Hf2Ti2N3 (space group I4/mmm)
functional: DFT-r2SCAN
V/N: 12.1 Å3/atom